DFT results

C16H10ZnN4O2 (P-1), at 4 GPa by r²SCAN+D3(BJ) (remark: doubtful) → CBM effective mass 5.46 m_e
In3Al2B3P8 (P222) by MS2 (remark: doubtful) → CBM effective mass 0.30 m_e
Co1 Ir1 Si2 Ta2 (P4̄m2) by HLE17 (remark: doubtful) → CBM effective mass 0.23 m_e
Ge1 Li2 Se4 Sr1 (I4̄2m), external pressure of 1.5 GPa by AM05 → CBM effective mass 0.37 m_e
Ga1 O3 Y1 (Imma) by GGA-PBEsol → CBM effective mass 0.45 m_e
Ga5AlAs2Sb4 (C2) by GGA-PBEsol (remark: doubtful: the gap is so narrow that the bands may be inverted) → CBM effective mass 0.02 m_e
Pt1 S6 Sn1 Ti1 (P3̄1c) by GLLB-SC → CBM effective mass 1.27 m_e
C₂H₁₂Ga₂N₂ (P2₁/c), external pressure of 4 GPa by r²SCAN+D3(BJ) → CBM effective mass 1.34 m_e
Hf4 O4 S3 Te1 (Pmm2) by r²SCAN+D3(BJ) → CBM effective mass 0.37 m_e
Al3 Ga1 Mg2 O8 (R3m), ε_biax = -1.2% in the (101̄0) plane by r²SCAN → CBM effective mass 0.38 m_e
Mg2YSbO6 (R3), +2.4% shear strain between [0001] and [1-100] by HSE → CBM effective mass 0.43 m_e
Cr1 O8 Rb1 S2 (P3̄) by GGA-PBEsol (remark: doubtful) → CBM effective mass 6.38 m_e
Mo1 O5 Sr2 (I4mm) by TPSS → CBM effective mass 6.50 m_e
SiClF3 (Cmc21), at 3 GPa by r²SCAN+D3(BJ) → CBM effective mass 0.54 m_e
Pt2 S6 Ti1 (R3̄), external pressure of 6 GPa by r²SCAN+D3(BJ) → CBM effective mass 0.91 m_e
orthorhombic cadmium diphosphide, ε_biax = +2% in the (100) plane by r²SCAN → CBM effective mass 0.54 m_e
C₃H₂₀N₄O₁₀ (Fmm2), external pressure of 4 GPa by HSE06+D3(BJ) → CBM effective mass 0.65 m_e
orthorhombic Bi2Se3 (Pnma) by LAK → CBM effective mass 0.32 m_e; vs expt.: Bi2Se3 (R-3m): electron mass 0.155 m_e
CH₇N₇O₄ (Pc), ε_biax = -2% in the (001) plane by LDA (remark: doubtful) → CBM effective mass 6.39 m_e
Hf1 S7 Se1 Sn3 (R3m) by GGA-PBEsol → CBM effective mass 0.41 m_e
C6H2F4O2 (P21/c), +3% biaxial strain in the (010) plane by rVV10 → CBM effective mass 0.62 m_e
Mg2 Si1 Te4 (I4̄2m) by optPBE-vdW → CBM effective mass 0.70 m_e
Hg1 Li2 Se3 Si1 Te1 (Cc) by rVV10 → CBM effective mass 0.11 m_e
PbZrO₃ (lead zirconate) (Amm2) by r²SCAN → CBM effective mass 0.35 m_e